Simulation summary

Crystal & Symmetry & Case & Method & Surface energy σ [J m-2] \\
\hline
MgMo6O12 & R-3 & (4-3-11) surface & r²SCAN & 1.34 \\